According to PBEsol, Al substituting for Zn in VNi2Zn [P4/mmm] (1 in 8) has a D(E) averaged from about 0.4 eV below to about 0.4 eV above E$_{F}$ of 0.717 states/eV per atom.
At the mBEEF level, tantalum arsenide (TaAs) [I4$_{1}$md, No. 109] shows a calculated energy gap between occupied and unoccupied states of 0.000 eV.
According to PBEsol, tungsten replacing lanthanum in T′-phase lanthanum cuprate (substitution level 1/10) has a D(E) averaged from about 0.4 eV below to about 0.4 eV above E$_{F}$ of 0.217 states/eV per atom.
According to r2SCAN, cobalt replacing nickel in NiSeS [P2$_{1}$3, No. 198] (substitution level 1/8) has a substitution energy E$_{sub}$ of -0.15 eV.
At the MS0 level, TaV$_{3}$Pt$_{4}$ [Fmm2, No. 42] shows a D(E) averaged from about 0.4 eV below to about 0.4 eV above E$_{F}$ of 0.878 states/eV per atom.
At the PBEsol level, a neutral boron interstitial defect in BaSi$_{6}$ [Cmcm, No. 63] (supercell size: 28 atoms, chemical potential limit: Si-rich) (remark: doubtful: it relaxed to a cell whose proportions differ from the given one's by over 8%) shows a formation enthalpy of 1.66 eV.
According to optB88-vdW, iodine replacing tellurium (site 3 of 5) in W$_{4}$Se$_{3}$Te$_{5}$ [P3m1, No. 156] (substitution level 1/15) (remark: doubtful: it includes the strain energy of another functional's geometry) has a substitution energy E$_{sub}$ of 0.96 eV.
According to r2SCAN, Heusler Mn$_{2}$VAl [Fm$\bar{3}$m, No. 225] (remark: doubtful) has a volume per atom of 14.0 Å^3/atom.
At the RS-DDH level, ZnBiInS$_{4}$ [Imma, No. 74] shows a calculated largest energy gap near the Fermi level of 1.264 eV and a calculated energy gap between occupied and unoccupied states of 1.264 eV.
According to vdW-DF-cx, nitrogen replacing carbon (next to 6 Ta) in TaNbC$_{2}$ [R$\bar{3}$m, No. 166] (doped with 25% nitrogen) has a D(E) averaged from about 0.4 eV below to about 0.4 eV above E$_{F}$ of 0.335 states/eV per atom.
At the HSE06 level, the CaRh$_{2}$GaGe (100) surface [P4/nmm, No. 129] (8.3 Å thick layer) (remark: doubtful: it includes the strain energy of another functional's geometry) shows a specific surface energy of 1.32 J/m^2.
At the GAM level, MgGa$_{2}$ [I4/mmm, No. 139] shows a Θ$_{D}$ (elastic) of 279.1 K.
At the PET-OMat-S (machine-learned potential) level, selenium replacing sulfur (site 3 of 4) in In$_{5}$S$_{7}$ [C2/m, No. 12] (substitution level 1/21) shows a substitution energy E$_{sub}$ of 0.11 eV.
According to HSE06, a neutral missing tin atom in Cd$_{2}$Sn$_{2}$As$_{3}$Sb [C2, No. 5] (32-site supercell) has a calculated largest energy gap near the Fermi level of 0.348 eV and a calculated energy gap between occupied and unoccupied states of 0.348 eV.
At the r2SCAN level, Mo$_{2}$AsP [P$\bar{6}$m2, No. 187] shows an a of 3.283 Å and a c lattice constant of 6.533 Å.
According to PBEsol+D3(BJ), a neutral missing rubidium atom (next to 8 Rb and 6 Sb) in Rb$_{5}$AgSb$_{2}$ [R$\bar{3}$m, No. 166] (32-site supercell) has a calculated largest energy gap near the Fermi level of 0.605 eV and a calculated energy gap between occupied and unoccupied states of 0.000 eV.